compound, space group, functional, volume [Å^3/atom]
rhombohedral ordered Hg₃Sb₁.₅As₀.₅, R3̄m, r²SCAN, 30.4